## tetragonal INTh (space group P4/nmm), iodine on the nitrogen site (I_N)
r2SCAN+rVV10 with HSE06 band edges results
(2+/+) charge transition level above the VBM: 2.96 eV
(2+/+) charge transition level below the CBM: 0.75 eV

## β-Ga₂O₃ (space group C2/m), sodium on the gallium site (Na_Ga), site 4i at 0.34 0 0.19
r2SCAN with HSE06 band edges results
remark: further charges may be stable
(-/2-) charge transition level above the VBM: 1.91 eV
(-/2-) charge transition level below the CBM: 2.27 eV

## monoclinic HfO₂ (space group P2₁/c), indium–indium defect pair (In_Hf–In_Hf)
PBE0 results
(0/2-) charge transition level above the VBM: 1.68 eV

## monoclinic ZrO2 (space group P21/c), Ca on Zr's site next to Ca on Zr's site
PBE0 results
remark: the host may rearrange around Ca_Zr–Ca_Zr(-1); the host may rearrange around Ca_Zr–Ca_Zr(-2)
(-/2-) charge transition level above the VBM: 1.55 eV

## orthorhombic IrPTe (space group Pbca), sulfur on the phosphorus site (S_P)
HSE06 results
(+/0) charge transition level above the VBM: 1.25 eV
donor ionization energy (+/0): 0.28 eV
acceptor ionization energy (0/-): 1.53 eV
(0/-) charge transition level below the CBM: 0.00 eV

## NdPS (space group Pnma), Nd vacancy, site 4c at 0.02 0.25 0.15
HSE06 results
remark: further charges may be stable; 4f levels left out
(-/2-) charge transition level above the VBM: 0.74 eV
(-/2-) charge transition level below the CBM: 0.02 eV

## ZrSnF6 (space group P2/c), Sn on Zr's site
r2SCAN+rVV10 with HSE06 band edges results
remark: further charges may be stable
(0/2-) charge transition level above the VBM: 2.82 eV
(0/2-) charge transition level below the CBM: 2.21 eV

## wurtzite GaSb (space group P63mc), Sb on Ga's site
r2SCAN+rVV10 with HSE06 band edges results
remark: further charges may be stable
(2+/+) charge transition level above the VBM: 0.10 eV
(2+/+) charge transition level below the CBM: 0.64 eV
(+/0) charge transition level above the VBM: 0.34 eV
donor ionization energy (+/0): 0.40 eV

## wurtzite InN, zirconium on the indium site (Zr_In)
HSE06 results
remark: further charges may be stable
(+/0) charge transition level above the VBM: 0.67 eV
donor ionization energy (+/0): 0.00 eV

## monoclinic ordered In₀.₇₅Al₀.₂₅N (space group Cm), nitrogen on the indium site (N_In), site 2a at 0 0 0
HSE06 results
remark: further charges may be stable
(2+/+) charge transition level above the VBM: 0.98 eV
(2+/+) charge transition level below the CBM: 0.43 eV

## wurtzite AlN, sulfur–oxygen defect pair (S_N–O_N)
r2SCAN results
remark: at or just beyond a band edge in HSE06
acceptor ionization energy (0/-): 5.12 eV

## ZnInGaO4 (space group R3m), Ir on Zn's site
r2SCAN with HSE06 band edges results
remark: further charges may be stable
(3+/2+) charge transition level above the VBM: 1.36 eV
(3+/2+) charge transition level below the CBM: 1.65 eV
(2+/+) charge transition level above the VBM: 2.00 eV
(2+/+) charge transition level below the CBM: 1.01 eV

## monoclinic Ag₄K₂S₃ (space group C2/m), barium on the potassium site (Ba_K), site 4i at 0.17 0 0.34
HSE06 results
(+/0) charge transition level above the VBM: 0.86 eV
donor ionization energy (+/0): 0.02 eV

## bixbyite In₂O₃, vacancy–silicon defect pair (V_In–Si_In)
r2SCAN results
remark: the host may rearrange around Si_In–v_In(+1)
(+/2-) charge transition level above the VBM: 1.17 eV

## kesterite Cu2ZnGeS4 (space group I-4), Cu vacancy, site 2c at 0 0.5 0.25
DD-RSH-CAM results
acceptor ionization energy (0/-): 0.07 eV
(0/-) charge transition level below the CBM: 2.35 eV

## zircon-type O₄SiZr, yttrium–nitrogen defect pair (Y_Zr–N_O)
r2SCAN results
remark: N_O–Y_Zr(+4) may not be converged; the host may rearrange around N_O–Y_Zr(+1); the host may rearrange around N_O–Y_Zr(+4)
(4+/+) charge transition level above the VBM: 0.45 eV

## wurtzite InSb, interstitial hydrogen (Hᵢ)
r2SCAN+rVV10 with HSE06 band edges results
(+/0) charge transition level above the VBM: 0.37 eV
donor ionization energy (+/0): 0.00 eV

## orthorhombic AsBa₂BrSe₃ (space group Pnma), lanthanum on the barium site (La_Ba), site 4c at 0.16 0.25 0.69
r2SCAN+rVV10 with HSE06 band edges results
(+/-) charge transition level above the VBM: 1.94 eV
(+/-) charge transition level below the CBM: 0.65 eV

## dolomite CaMg(CO3)2 (space group R-3), interstitial O
r2SCAN with HSE06 band edges results
remark: further charges may be stable
(2+/+) charge transition level above the VBM: 0.09 eV
(2+/+) charge transition level below the CBM: 7.12 eV
(+/0) charge transition level above the VBM: 0.94 eV
donor ionization energy (+/0): 6.27 eV
(0/2-) charge transition level above the VBM: 2.97 eV
(0/2-) charge transition level below the CBM: 4.24 eV

## hexagonal La₂O₃ (space group P3̄m1), vacancy–yttrium defect pair (V_La–Y_La)
HSE06 results
remark: the host may rearrange around Y_La–v_La(0); the host may rearrange around Y_La–v_La(-1)
acceptor ionization energy (0/-): 0.92 eV
(0/-) charge transition level below the CBM: 4.38 eV

## cristobalite-type AsBO₄ (space group I4̄), iron on the arsenic site (Fe_As)
HSE06 results
remark: further charges may be stable
(+/0) charge transition level above the VBM: 1.41 eV
donor ionization energy (+/0): 5.45 eV
acceptor ionization energy (0/-): 2.57 eV
(0/-) charge transition level below the CBM: 4.29 eV
(-/2-) charge transition level above the VBM: 3.89 eV
(-/2-) charge transition level below the CBM: 2.97 eV

## kesterite Cu₂MgSe₄Sn, magnesium on the copper site (Mg_Cu), site 2c at 0 0.5 0.25
r2SCAN with HSE06 band edges results
(+/0) charge transition level above the VBM: 0.96 eV
donor ionization energy (+/0): 0.01 eV

## tetragonal As₄Ga₂SiZn (space group I4̄2m), carbon on the arsenic site (C_As)
DD-RSH-CAM results
acceptor ionization energy (0/-): 0.02 eV
(0/-) charge transition level below the CBM: 1.77 eV

## CuPt-ordered GaAs₀.₅P₀.₅, native phosphorus interstitial (Pᵢ)
HSE06 results
(+/0) charge transition level above the VBM: 0.78 eV
donor ionization energy (+/0): 1.07 eV
acceptor ionization energy (0/-): 1.09 eV
(0/-) charge transition level below the CBM: 0.77 eV